orthorhombic Gd2Si2O7(2 1 0) surface (Pnma, no. 62) by DFT (r2SCAN) => surface formation energy 1.12 J m-2